Calculations on an O atom (bonded to 3 In and 1 Zn at 2.08 to 2.13 Å) in amorphous InGaZnO4 (defect-free, quenched sample 6) with DFT-r2SCAN (remark: such values missed their lab check; a learned potential made the glass) yield a ¹⁷O NMR quadrupolar coupling parameter C_Q of 1.86 MHz and an electric-field-gradient (EFG) asymmetry η of 0.62.

Calculations on an O atom (bonded to 2 In and 1 Ga; 3.78 Å from the defect) at interstitial H (charge -1; as a hydroxyl; nearest metals In at 2.6 Å, In at 2.6 Å, In at 2.7 Å, Ga at 2.8 Å and Ga at 2.9 Å) in amorphous In-Ga mixed oxide with a molar In-to-Ga ratio of 3:1 with LAK on r2SCAN geometries (remark: such values missed their lab check; a learned potential made the glass; it may ionize in a larger cell; metals trap two of the electrons, and in HSE06 such forms are almost never as stable as charge +1) yield a ¹⁷O NMR quadrupolar coupling parameter C_Q of 4.80 MHz.

Calculations on an O atom (bonded to 1 In, 1 Ga and 2 Zn; 2.76 Å from the defect) at interstitial H (charge +1; as a hydroxyl; nearest metals Zn at 2.3 Å, Zn at 2.4 Å, In at 2.6 Å, In at 2.6 Å and In at 2.8 Å) in amorphous oxide with a metal composition of In:Ga:Zn = 3:1:2 with LAK on r2SCAN geometries (remark: such values missed their lab check; a learned potential made the glass) yield a ¹⁷O NMR quadrupolar coupling parameter C_Q of -2.77 MHz.

Calculations on an O atom (bonded to 4 In at 2.09 to 2.23 Å) in amorphous oxide with a metal composition of In:Ga:Zn = 2:1:1 (defect-free, melt-quenched sample 5) with r2SCAN with semicore states (remark: such values missed their lab check; a learned potential made the glass) yield a ¹⁷O NMR quadrupolar coupling parameter C_Q of 2.14 MHz.

With LAK on r2SCAN geometries, we obtain for an O atom (bonded to 2 Ga at 1.82 to 1.85 Å) in amorphous In-Ga mixed oxide with a molar In-to-Ga ratio of 1:2 (defect-free, melt-quenched sample 2) (remark: such values missed their lab check; a learned potential made the glass) a ¹⁷O NMR quadrupolar coupling parameter C_Q of 4.83 MHz.

Calculations on an O atom (bonded to 2 In and 2 Zn; 3.52 Å from the defect) at interstitial H (charge +1; as a hydroxyl; nearest metals Zn at 2.4 Å, Zn at 2.5 Å, Zn at 2.6 Å, In at 2.7 Å and Zn at 2.8 Å) in amorphous In-Zn mixed oxide with a molar In-to-Zn ratio of 1:3 with LAK on r2SCAN geometries (remark: such values missed their lab check; a learned potential made the glass; includes a lasting rearrangement of the glass) yield a ¹⁷O NMR quadrupolar coupling parameter C_Q of 1.86 MHz.

With HSE06 on r2SCAN geometries, we obtain for an O atom (bonded to 1 In and 2 Ga at 1.86 to 2.15 Å) in amorphous oxide with a metal composition of In:Ga:Zn = 3:1:1 (defect-free, melt-quenched sample 1) (remark: such values missed their lab check; a learned potential made the glass) a ¹⁷O NMR quadrupolar coupling parameter C_Q of 6.29 MHz.

With LAK on r2SCAN geometries, we obtain for an O atom (bonded to 3 Ga; 2.80 Å from the defect) at an O vacancy (charge +2; the missing O was bonded to 3 Ga; nearest metals Ga at 2.0 Å, Ga at 2.2 Å, Ga at 2.3 Å, Ga at 3.2 Å and Ga at 3.9 Å) in amorphous In-Ga mixed oxide with a molar In-to-Ga ratio of 1:5 (remark: such values missed their lab check; a learned potential made the glass) a ¹⁷O NMR quadrupolar coupling parameter C_Q of 5.00 MHz.